Simulation summary

At the r2SCAN level, Er1 Pt1 Sm1 (Pnma) (remark: 4f moments left out) shows a net spin moment of 0.00 Bohr magnetons per atom.

At the r2SCAN level, Cu1 H2 Pd2 (I4/mmm) shows a net spin moment of 0.00 Bohr magnetons per atom.

According to r2SCAN, iron diboride (FeB2) (Pmmn) has a net spin moment of 0.00 Bohr magnetons per atom.

At the r2SCAN level, Sb1 Sc5 Te5 (C2/m) shows a net spin moment of 0.00 Bohr magnetons per atom.

According to r2SCAN, RuRh4 (I4/m) has a net spin moment of 0.00 Bohr magnetons per atom.

According to LDA, La1 Pd6 Si4 (P-6m2) has a net spin moment of 0.00 Bohr magnetons per atom.

According to r2SCAN+rVV10, InNb3O9 (P21/m) has a net spin moment of 0.00 Bohr magnetons per atom.

According to r2SCAN, Ca5Zn3 (I4/mcm) (remark: the magnetic order is undecided) has a net spin moment of 0.05 Bohr magnetons per atom.

At the r2SCAN level, NaSr2 (C2/m) shows a net spin moment of 0.00 Bohr magnetons per atom.

At the r2SCAN0 level, Y16Al15MoO48 (P-1) (remark: the magnetic order is undecided) shows a net spin moment of 0.04 Bohr magnetons per atom.

At the r2SCAN level, Er1 In1 Te2 (R-3m) (remark: 4f moments left out) shows a net spin moment of 0.00 Bohr magnetons per atom.

According to r2SCAN+rVV10, strontium disilicide (SrSi2) (Pnma) has a net spin moment of 0.00 Bohr magnetons per atom.

At the r2SCAN level, Ir7Zn (Fm-3m) shows a net spin moment of 0.00 Bohr magnetons per atom.

At the r2SCAN level, samarium orthovanadate (SmVO4) (I41/a) (remark: 4f moments left out) shows a net spin moment of 0.00 Bohr magnetons per atom.

At the HSE06 level, Ge3 Mg2 O8 (P4332) shows a net spin moment of 0.00 Bohr magnetons per atom.

According to r2SCAN+D4, P8 S16 Se7 W1 Zn8 (Cm) has a net spin moment of 0.00 Bohr magnetons per atom.